Simulation summary

According to PBEsol+SOC, the (10-11) surface of hcp Ni (space group P63/mmc) (3.7 Å film) has a surface energy of 2.40 J/m2. In experiments on Ni (Fm-3m), the mean surface energy is 2.28 J/m² (solid-vapor surface).
At the MS-B86bl level, the (100) surface of PbO2 (space group Pnma) (8.1 Å film) shows an electron affinity of 6.72 eV.
According to r2SCAN+D3(BJ), a free-standing 2D crystal of SiP₂ has an electron affinity of 4.18 eV.
At the HSE level, the (100) surface of TiSiC2 (space group P-4m2) (4.8 Å film) shows a computed band gap of 0.00 eV.
According to r2SCAN+SOC, rhombohedral Ru₄Ir(101̄1) (space group R3̄m) (9.2 Å film) has a work function of 4.56 eV.
At the r2SCAN+D4 level, orthorhombic Na₅InO₄(010) (space group Pmmn) (15.2 Å film) shows an ionization energy of 3.75 eV.
At the r²SCAN level, hexagonal CaZnPH (space group P6₃mc) shows a mean electron mass of 0.40 m_e.
According to GGA-PBEsol, rhombohedral InAl₃P₃Sb (space group R3m) has an elastic constant C13 of 38.71 GPa, an elastic constant C33 of 138.0 GPa, an elastic constant C44 of 31.75 GPa, a Poisson's ratio (Hill average) of 0.279, a Vickers hardness (empirical estimate) of 5.534 GPa and a longitudinal speed of sound in a polycrystal of 5.758 km/s.
According to SevenNet-l3i5 (machine-learned potential), Cs3NaAu2As2 (space group Pm) has a volume of 37.7 Å³/atom.
At the GGA-PBEsol level, a slab cut parallel to the (110) plane of NbRh₂Al (about 8 Å thick) shows a work function of 4.62 eV.
At the r²SCAN level, orthorhombic Ti₃W(001) (space group Cmcm) (8.8 Å film) shows a surface energy of 2.10 J/m2.
According to HSE, rhombohedral MgTi₃O₆ (space group R3̄) has a lattice constant a of 5.180 Å, a lattice constant c of 13.86 Å, a density of 4.084 g/cm³, a mean distance to the nearest neighbour of 1.971 Å and a shortest distance between two atoms of 1.947 Å.